Q: What does r2SCAN give for MnGa3Nb12O35F (space group P1) (remark: the magnetic order is undecided)?
A: The total magnetic moment per atom is 0.10 μB/atom.

Task: estimate the r²SCAN+U+rVV10 result for CoO2 (cobalt dioxide) (space group P-31m).
Answer: exfoliation energy 16.1 meV/Å^2

Q: What does HSE06 give for minrecordite CaZn(CO3)2?
A: The calculated band-gap energy is 6.18 eV.

Q: What does r2SCAN give for LaCo2Ge2 (space group I4/mmm)?
A: The shear modulus is 65 GPa and the elastic modulus (E) is 161 GPa.

Task: estimate the HSE06 result for Mg2TiGeO6 (space group R3).
Answer: E_form -2.62 eV/atom

Task: estimate the r²SCAN+U+rVV10 result for CaMg5Ni2O8 (space group I4/mmm).
Answer: bulk elastic modulus 168 GPa

Task: estimate the r²SCAN+rVV10, without spin-orbit coupling, averaged at 300 K, over all directions result for CaMg2Mn2(CN2)5 (space group P-1).
Answer: average effective mass of holes 9.50 m0

Q: What does r2SCAN give for the (103) surface of LiBe2GaSe4 (space group I-4)?
A: The surface energy per unit area is 0.55 J m-2.